{"compound": "C₆H₆ adsorbed on Ru(0001)", "system": "A = 1.02 nm²", "method": "r2SCAN+rVV10//rev-vdW-DF2", "remark": "not checked against measurements; a forced packing, past saturation", "mean adsorption energy per adsorbate (negative if bound) (3.9 per nm²) [eV]": -0.77}
{"compound": "an adlayer of CO on Si-terminated NiSi2(111)", "system": "1.15 nm² cell", "method": "RPBE//rev-vdW-DF2", "remark": "not checked against measurements; at best metastable in rev-vdW-DF2", "mean adsorption energy per adsorbate (negative if bound) (7.8 per nm²) [eV]": 0.11, "mean adsorption energy per adsorbate (negative if bound) (9.5 per nm²) [eV]": 0.13}
{"compound": "an adlayer of NH3 on Si-terminated hexagonal MoSi2(10-11)", "system": "1.07 nm² cell", "method": "rev-vdW-DF2", "remark": "not checked against measurements; at best metastable in rev-vdW-DF2", "mean adsorption energy per adsorbate (negative if bound) (3.7 per nm²) [eV]": -0.49}
{"compound": "NO adlayer on Si-terminated CoSi₂(111)", "system": "A = 1.12 nm²", "method": "r2SCAN+rVV10//rev-vdW-DF2", "remark": "not checked against measurements; at best metastable in rev-vdW-DF2; a forced packing, past saturation", "mean adsorption energy per adsorbate (negative if bound) (12.6 per nm²) [eV]": -1.14}
{"compound": "surface-bound PF₃ on the mixed Ru/Si-terminated (110) plane of RuSi with the CsCl crystal structure", "system": "A = 0.97 nm²", "method": "r2SCAN+rVV10//rev-vdW-DF2", "remark": "not checked against measurements", "mean adsorption energy per adsorbate (negative if bound) (1.0 per nm²) [eV]": -1.89, "mean adsorption energy per adsorbate (negative if bound) (2.1 per nm²) [eV]": -1.87, "mean adsorption energy per adsorbate (negative if bound) (3.1 per nm²) [eV]": -1.86, "mean adsorption energy per adsorbate (negative if bound) (4.1 per nm²) [eV]": -1.81, "mean adsorption energy per adsorbate (negative if bound) (5.1 per nm²) [eV]": -1.60, "mean adsorption energy per adsorbate (negative if bound) (6.2 per nm²) [eV]": -1.30}